DFT results

formula  symmetry  case  functional  remark  result
formation of cyclo[CH$_{2}$CH$_{2}$CH$_{2}$CH$_{2}$CH]* and H* from cyclo[CH$_{2}$CH$_{2}$CH$_{2}$CH$_{2}$CH$_{2}$]* on the HfN(100) facet with Hf/N termination  -  -  r2SCAN+rVV10//rev-vdW-DF2  the same calculation in rev-vdW-DF2 missed its lab check; the program warned about an electronic state  activation barrier from the adsorbed reactant 1.19 eV; energy of the transition state relative to the gas-phase reactant 0.60 eV
As$_{2}$Se$_{3}$  #12  C$_\text{Se}$ defect, Wyckoff position 4i, 3-fold coordinated by As, average bond length 2.64 Å  r2SCAN+rVV10 with HSE06 band edges  this method missed its lab check  transition level above valence band (0/-2) 0.27 eV; transition level below conduction band (0/-2) 0.79 eV; transition level above valence band (-2/-4) 0.61 eV; transition level below conduction band (-2/-4) 0.45 eV
oxygen vacancy near the a-HfO$_{2}$/a-InGa$_{3}$Zn$_{2}$O$_{8}$ interface  -  6.3 Å into the amorphous InGa3Zn2O8 from interface 1, total charge 0, reaction: the O vacancy + H2 → 2 H on its cations  HISS  one path at one site in one model; an end point may not be fully relaxed; the path dips below its start; not checked against measurements  forward barrier 0.89 eV; reaction energy (final less initial state) -0.76 eV
OH-terminated α-Al$_{2}$O$_{3}$(0001) with a bridging-OH coverage of 15.3 per nm²  -  reaction O-H* + O-InMe2* → (O)2InMe* + CH4 (later ligand exchange; following O-H* + InMe3 → O-InMe2* + CH4; the grafted In is bonded to one O and one OH of the surface), 1.37 nm² supercell  transition-state theory on rev-vdW-DF2//r2SCAN+rVV10  r2SCAN+rVV10 missed its lab check on barriers  log10 of the rate constant of crossing the barrier in s⁻¹ (100 °C) 1.5; log10 of the rate constant of crossing the barrier in s⁻¹ (200 °C) 3.9; log10 of the rate constant of crossing the barrier in s⁻¹ (300 °C) 5.5; log10 of the rate constant of crossing the barrier in s⁻¹ (400 °C) 6.6
gaseous Rh(acac)(C4H6)  -  name: (acetylacetonato)(butadiene)rhodium  binary-encounter-Bethe (BEB) theory on Hartree-Fock orbitals with an ωB97M-V threshold  not checked against measurements; Hartree-Fock's electronic state may differ from DFT's  total electron-impact ionization cross section at 8 eV 0.119 Å²; total electron-impact ionization cross section at 10 eV 0.617 Å²; total electron-impact ionization cross section at 12 eV 1.80 Å²; total electron-impact ionization cross section at 15 eV 4.20 Å²; total electron-impact ionization cross section at 20 eV 9.84 Å²; total electron-impact ionization cross section at 30 eV 18.8 Å²
amorphous mixed oxide of indium, gallium and zinc in the atomic proportions 3:1:1  -  Ga atom (bonded to 4 O; to 5 O without the defect; 2.78 Å from the defect) at interstitial H (charge -1; as a hydroxyl; nearest metals Ga at 2.4 Å, Zn at 2.7 Å, Ga at 2.8 Å, Zn at 2.8 Å and Zn at 3.0 Å)  HSE06 on r2SCAN geometries  such values missed their lab check; a learned potential made the glass; it may ionize in a larger cell; metals trap two of the electrons, and in HSE06 such forms are almost never as stable as charge +1; includes a lasting rearrangement of the glass  quadrupole coupling C_Q of ⁷¹Ga 23.1 MHz
gas-phase dissociation AlEtCl2 → AlCl2 + C2H5  -  -  ωB97M-V//ωB97X-D3(BJ)  not checked against measurements  bond dissociation energy at 0 K 3.42 eV
a free-standing (112) film of 6 cation layers cut from anatase (I41/amd) TiO2  -  with 1 H2O taken up on each face per 29 Å² cell  LDA on r2SCAN+rVV10 geometries  not checked against measurements; sensitive to the arrangement of H  magnitude of the difference between its faces' vacuum levels 0.00 eV